Within r2SCAN+rVV10, C$_{14}$H$_{18}$Ag$_2$I$_4$N$_2$ (P$\bar{1}$, No. 2) is found to have a G of 4.1 GPa, an elastic modulus of 11.2 GPa, a ν of 0.36, a crystal density of 2.97 g/cm^3, a bulk modulus −V(∂P/∂V) of 12.7 GPa and a universal anisotropy index A^U of 5.2.
ZnNiNb (P6$_3$/mmc, No. 194) was studied in r2SCAN, where its absorptive part of the interband relative permittivity at 0.5 eV equals 13, its absorptive part of the interband relative permittivity at 0.75 eV equals 21, its absorptive part of the interband relative permittivity at 1 eV equals 39, its absorptive part of the interband relative permittivity at 1.25 eV equals 54, its absorptive part of the interband relative permittivity at 1.5 eV equals 43 and its absorptive part of the interband relative permittivity at 2 eV equals 34.
Within r2SCAN, Ga$_2$SrAs$_2$O$_7$ (R32, No. 155) is found to have an effective hole mass parallel to the ab plane of 6.4 m_0 and a hole effective mass along c of 2.9 m_0.
The 99Ru Mössbauer spectrum of ZrRuB4 (Pbam) was studied in r2SCAN, where its δ$_{IS}$ (Ru, rel. to Ru metal) equals -0.27 mm/s, its quadrupole coupling eQV_zz at the Ru site equals 0.07 mm/s, its electric field gradient (EFG) V$_{zz}$ at ruthenium nuclei equals 0.85 ×10²¹ V/m² and its ruthenium electric field gradient (EFG) asymmetry parameter equals 0.22.
Co$_8$MgLa$_3$ (R3m, No. 160) was studied in r2SCAN, where its nearest-neighbour Co–Co distance equals 2.35 Å, its minimum magnesium–cobalt bond distance d$_{min}$ equals 2.92 Å and its minimum lanthanum–cobalt bond distance d$_{min}$ equals 2.97 Å.
Within r2SCAN, IrYPO (P4/nmm, No. 129) is found to have a C$_{11}$ of 283 GPa, a C$_{12}$ of 129 GPa, a C$_{13}$ of 75.7 GPa, a C$_{33}$ of 152 GPa, a C$_{44}$ of 34.2 GPa and a C$_{66}$ of 126 GPa.
Al$_3$Ga$_2$SrBa$_2$ (P6$_3$/mmc, No. 194) was studied in r2SCAN, where its E$_{form}$ equals -0.39 eV/atom.
Ga$_2$ZnAu$_2$Sr (P$\bar{3}$m1, No. 164) was studied in r2SCAN, where its mean atoms-in-molecules (AIM) charge on Sr equals 1.43 e, its mean atoms-in-molecules (AIM) charge on Au equals -1.14 e, its mean atoms-in-molecules (AIM) charge on Zn equals 0.45 e and its mean atoms-in-molecules (AIM) charge on Ga equals 0.20 e.
Within r2SCAN, Dy2Ni3B6 (Cmmm) is found to have a net magnetisation without the 4f contribution of 0.55 μB per formula unit, a magnetization excluding 4f moments of 0.055 T and a degree of spin polarisation at the Fermi energy in per cent (4f moments omitted) of 18.
IrMnAgCl$_6$ (P$\bar{3}$1c, No. 163) was studied in r2SCAN+U, where its minimum iridium–chlorine bond distance d$_{min}$ equals 2.36 Å, its minimum manganese–chlorine bond distance d$_{min}$ equals 2.54 Å and its minimum silver–chlorine bond distance d$_{min}$ equals 2.76 Å.
Ga$_2$Pt$_3$Mg$_3$ (P6$_3$/mcm, No. 193) was studied in r2SCAN, where its ρλ figure of merit along the worst transport axis equals 18.5 ×10⁻¹⁶ Ω m².
Within r2SCAN, Sr2Mg3Rh2 (C2/m) is found to have a mean atoms-in-molecules (AIM) charge on Sr of 1.23 e, a mean atoms-in-molecules (AIM) charge on Mg of 1.15 e and a mean atoms-in-molecules (AIM) charge on Rh of -2.96 e.
Zn$_5$Pt$_2$Ir (I4/mmm, No. 139) was studied in r2SCAN, where its R(450 nm) equals 49 %, its R(550 nm) equals 60 %, its R(633 nm) equals 63 % and its R(650 nm) equals 64 %.
molybdenum ditelluride (MoTe$_2$) (P$\bar{6}$m2, No. 187) was studied in r2SCAN+rVV10, where its Mo 4d electron count per atom (filled states) equals 5.4, its centre of gravity of the occupied Mo 4d states with respect to the top of the valence band equals -2.19 eV, its Te 5s electron count per atom (filled states) equals 1.8, its centre of gravity of the occupied Te 5s states with respect to the top of the valence band equals -11.22 eV, its Te 5p electron count per atom (filled states) equals 4.1 and its centre of gravity of the occupied Te 5p states with respect to the top of the valence band equals -2.93 eV.
Bi$_3$Ti$_2$Sb (Fmm2, No. 42) was studied in r2SCAN (remark: metallic, and in good metals electrons carry most of the heat), where its B/G equals 1.81, its longitudinal sound velocity equals 3.66 km/s, its speed of sound (transverse waves) equals 2.06 km/s, its Debye velocity equals 2.30 km/s, its θ$_D$ equals 238 K and its minimum lattice thermal conductivity κ$_{min}$ equals 0.52 W m-1 K-1.
La6Mg5In (Cmmm) was studied in r2SCAN, where its ⟨V$_{Bader}$⟩(La) equals 31.5 Å3, its ⟨V$_{Bader}$⟩(Mg) equals 29.2 Å3 and its ⟨V$_{Bader}$⟩(In) equals 41.2 Å3.
Within r2SCAN, La5Ni2Al (I4/mcm) is found to have a nearest-neighbour Ni–Ni distance of 2.72 Å, a minimum lanthanum–nickel bond distance d$_{min}$ of 2.95 Å and a minimum lanthanum–aluminum bond distance d$_{min}$ of 3.38 Å.
double perovskite barium magnesium tungstate was studied in r2SCAN shifted to the HSE06 gap, where its long-wavelength index of refraction equals 2.09, its ion-clamped dielectric constant equals 4.35, its real refractive index (589 nm) equals 2.14, its V$_d$ equals 27, its direct-transition absorption onset at α = 1 × 10⁴ cm⁻¹ equals 4.65 eV and its computed E$_{onset}$ − E$_g$ equals 0.31 eV.
Within HSE06, C$_5$H$_8$N$_2$O$_2$ (Pnma, No. 62) is found to have a computed band gap of 3.79 eV.
Ga$_3$CdSr (I$\bar{4}$m2, No. 119) was studied in r2SCAN, where its R(450 nm) equals 58 %, its R(550 nm) equals 61 %, its R(633 nm) equals 61 % and its R(650 nm) equals 60 %.
SrVTeO6 (P-31c) was studied in r2SCAN, where its E$_{form}$ equals -2.23 eV/atom.
CuPt$_2$Pd (P4/mmm, No. 123) was studied in r2SCAN, where its real part of the relative permittivity at 633 nm equals -17 and its optical dielectric constant (imaginary part, 633 nm) equals 20.
TlV(SeO4)2 (C2/m) was studied in r2SCAN, where its electron m* (∥ b) equals 1.6 m_0 and its electron effective mass in a direction tilted 2 degrees from the c axis equals 16 m_0.
MgZr6Zn (Pm-3) was studied in r2SCAN, where its Zr 4d electron count per atom (filled states) equals 3.3, its Zr 4d-band center vs. E$_F$ (occupied states) equals -1.14 eV, its Zn 3d electron count per atom (filled states) equals 9.9 and its Zn 3d-band center vs. E$_F$ (occupied states) equals -6.79 eV.
Y7Sn3C2 (I4/mmm) was studied in r2SCAN, where its DOS at the Fermi level equals 0.37 per eV per atom.
Within r2SCAN, Ni$_4$Ti$_2$ZrP$_4$ (Pm, No. 6) is found to have a P 3p electron count per atom (filled states) of 3.9 and a P 3p-band center vs. E$_F$ (occupied states) of -4.74 eV.
Within r2SCAN, Mo$_3$Ta (Imma, No. 74) (remark: metallic, and in good metals electrons carry most of the heat) is found to have a B/G of 2.16, a longitudinal sound velocity of 5.88 km/s, a speed of sound (transverse waves) of 3.15 km/s, a Debye velocity of 3.51 km/s, a θ$_D$ of 414 K and a minimum lattice thermal conductivity κ$_{min}$ of 1.1 W m-1 K-1.
Within r2SCAN, GaZnAg (C2/m, No. 12) is found to have an E$_{form}$ of 0.05 eV/atom.
CdNaRbCl$_4$ (P2$_1$/m, No. 11) was studied in r2SCAN+rVV10, where its mean atoms-in-molecules (AIM) charge on Rb equals 0.88 e, its mean atoms-in-molecules (AIM) charge on Na equals 0.89 e, its mean atoms-in-molecules (AIM) charge on Cd equals 1.13 e and its mean atoms-in-molecules (AIM) charge on Cl equals -0.72 e.
Within r2SCAN+rVV10, C$_{12}$H$_{30}$Cl$_3$CoN$_6$ (R$\bar{3}$, No. 148) is found to have an E$_{form}$ of -0.26 eV/atom.
Within r2SCAN+rVV10, Ce$_2$Cs$_2$Se$_5$ (Cmce, No. 64) is found to have a ⟨V$_{Bader}$⟩(Cs) of 37.9 Å3, a ⟨V$_{Bader}$⟩(Ce) of 19.3 Å3 and a ⟨V$_{Bader}$⟩(Se) of 33.3 Å3.
Within r2SCAN, Cu$_2$PdLa (Cmcm, No. 63) is found to have a DOS at the Fermi level of 0.40 per eV per atom.